First-principles data

C1 Hf6 N5 [#10], Sb_Hf (site 2 of 4), with 16.7% antimony; vdW-DF2; electronic density of states near the Fermi level (within about 0.4 eV) 0.267 states/eV per atom
Hg1 Nb3 Sn1 Ta3 [#146]; RPBE; electronic density of states near the Fermi level (within about 0.4 eV) 1.175 states/eV per atom
Mo1 N1 [#194]; DFT-LDA; electronic density of states near the Fermi level (within about 0.4 eV) 0.447 states/eV per atom
Heusler Ni₂TiAl, neutral V_Ti, calculated in a cell of 32 atoms; GGA-PBEsol; electronic density of states near the Fermi level (within about 0.4 eV) 0.770 states/eV per atom